Calculations on the (010) surface plane of monoclinic barium tin telluride (BaSn5Te6) [C2/m] (slab thickness = 6.8 Å) with r2SCAN+SOC (remark: doubtful: it includes the strain energy of another functional's geometry) yield a surface energy of 0.50 J/m².
Calculations on the (10-10) surface plane of trigonal K2CsAt3 [P-3m1] (slab thickness = 18.1 Å) with DFT (LDA) (remark: doubtful: it includes the strain energy of another functional's geometry) yield a surface energy of 0.27 J/m².
With HSE03, we obtain for the (100) surface plane of tetragonal intermetallic TaAl [I41/amd] (slab thickness = 9.8 Å) (remark: doubtful: it includes the strain energy of another functional's geometry) a surface energy of 2.32 J/m².
With r2SCAN+D3(BJ), we obtain for the (100) surface plane of monoclinic potassium silver fluoride (KAgF5) [C2/m] (slab thickness = 8.5 Å) a surface energy of 0.22 J/m².
Calculations on the (001) surface plane of monoclinic intermetallic V5Ru2 [C2/m] (slab thickness = 13.1 Å) with r2SCAN+SOC (remark: doubtful: it includes the strain energy of another functional's geometry) yield a surface energy of 3.19 J/m².
With hybrid DFT (HSE06), we obtain for the (110) surface plane of tetragonal Zr3Hf2C2N3 [I4/mmm] (slab thickness = 9.2 Å) (remark: doubtful: it includes the strain energy of another functional's geometry) a surface energy of 1.59 J/m².
With PET-OMat-S (machine-learned potential), we obtain for the (001) surface of Au6CuAl2 [Fmmm] (12.4 Å film) a surface energy of 0.89 J/m².
With DFT (r2SCAN), we obtain for the (001) surface plane of monoclinic rhodium tin telluride (RhSnTe) [P21/c] (slab thickness = 12.0 Å) a surface energy of 0.82 J/m².
Calculations on the (010) surface plane of rhombohedral ordered AlAs0.5Sb0.5 [R-3m] (slab thickness = 5.7 Å) with DFT (PBEsol) yield a surface energy of 0.89 J/m².
With PET-MAD-S 1.6 (machine-learned potential), we obtain for the (010) surface plane of orthorhombic Sn3Si6C [Imm2] (slab thickness = 5.9 Å) a surface energy of 1.10 J/m².
With DFT (r2SCAN), we obtain for the (001) surface plane of tetragonal ordered Zr0.5Ti0.5N [I41/amd] (slab thickness = 10.9 Å) a surface energy of 1.50 J/m².
Calculations on the (11-20) surface plane of rhombohedral La5NS4 [R-3m] (slab thickness = 7.9 Å) with hybrid DFT (HSE06) (remark: doubtful: it includes the strain energy of another functional's geometry) yield a surface energy of 1.01 J/m².
Calculations on the (111) surface of ScRh3 [Pm-3m] (6.7 Å film) with PET-OMat-S (machine-learned potential) yield a surface energy of 1.71 J/m².
With DFT (r2SCAN), we obtain for the (010) surface plane of monoclinic ordered Ga0.5Al0.5P0.5Sb0.5 [Cm] (slab thickness = 8.2 Å) a surface energy of 0.57 J/m².
Calculations on the (010) surface plane of monoclinic lithium metatitanate [C2/c] (slab thickness = 4.3 Å) with WC (remark: doubtful: it includes the strain energy of another functional's geometry) yield a surface energy of 2.45 J/m².
With DFT (PBEsol), we obtain for the (10-10) surface plane of rhombohedral thorium nitride fluoride [R-3m] (slab thickness = 5.7 Å) a surface energy of 1.50 J/m².
Calculations on the (101) surface plane of tetragonal intermetallic SrNi4In2 [I4/mcm] (slab thickness = 13.8 Å) with DFT (r2SCAN) yield a surface energy of 1.18 J/m².
With hybrid DFT (HSE06), we obtain for the (11-20) surface of Au2SnSb [R-3m] (14.2 Å film) (remark: doubtful: it includes the strain energy of another functional's geometry) a surface energy of 0.60 J/m².
With hybrid DFT (HSE06), we obtain for the (010) surface plane of monoclinic ordered GaP0.2As0.4Sb0.4 [Cm] (slab thickness = 6.1 Å) a surface energy of 0.64 J/m².
Calculations on the (100) surface plane of tetragonal ZnLi2SiS4 [I-4] (slab thickness = 13.8 Å) with hybrid DFT (HSE06) yield a surface energy of 0.56 J/m².
With hybrid DFT (HSE06), we obtain for the (100) surface plane of tetragonal nickel tantalum oxide (NiTaO4) [I41md] (slab thickness = 9.8 Å) a surface energy of 0.79 J/m².
Calculations on the (11-20) surface plane of rhombohedral intermetallic Sc4Ru2PdGa [R-3m] (slab thickness = 11.4 Å) with PET-OMAD-S (machine-learned potential) yield a surface energy of 1.55 J/m².
Calculations on the (100) surface plane of zircon-type gadolinium orthovanadate (slab thickness = 7.2 Å) with DFT (PBEsol) yield a surface energy of 0.53 J/m².
Calculations on the (10-10) surface plane of NiAs-type baria (slab thickness = 13.0 Å) with DFT (r2SCAN) yield a surface energy of 0.69 J/m².
Calculations on the (110) surface plane of cubic intermetallic ScZrRu2 [Fm-3m] (slab thickness = 6.8 Å) with WC (remark: doubtful: it includes the strain energy of another functional's geometry) yield a surface energy of 2.40 J/m².
Calculations on the (010) surface plane of orthorhombic ordered Cs0.5Rb0.5PbBi [Imm2] (slab thickness = 10.5 Å) with N12 (remark: doubtful: it includes the strain energy of another functional's geometry) yield a surface energy of 0.13 J/m².
Calculations on the (110) surface plane of orthorhombic yttrium tantalum iridium antimonide (YTaIr2Sb2) [Pmn21] (slab thickness = 12.0 Å) with PET-OMAD-S+D3(BJ) (machine-learned potential) yield a surface energy of 2.35 J/m².
With DFT (PBEsol), we obtain for the (010) surface plane of monoclinic vanadium selenide (V2Se3) [P21/m] (slab thickness = 6.5 Å) a surface energy of 0.91 J/m².
With optB88-vdW, we obtain for the (100) surface plane of tetragonal intermetallic LaAu2GaSn [P4/nmm] (slab thickness = 4.5 Å) (remark: doubtful: it includes the strain energy of another functional's geometry) a surface energy of 1.09 J/m².
With HSE12+SOC, we obtain for the (11-20) surface of Sc3GeS2 [P-3m1] (3.7 Å film) (remark: doubtful: it includes the strain energy of another functional's geometry) a surface energy of 1.13 J/m².
With hybrid DFT (HSE06), we obtain for the (010) surface plane of orthorhombic intermetallic Ag4CuIn [Amm2] (slab thickness = 5.9 Å) (remark: doubtful: it includes the strain energy of another functional's geometry) a surface energy of 0.78 J/m².
Calculations on the (100) surface plane of orthorhombic Ag2GeS3 [Imm2] (slab thickness = 7.6 Å) with DFT (PBEsol) yield a surface energy of 0.25 J/m².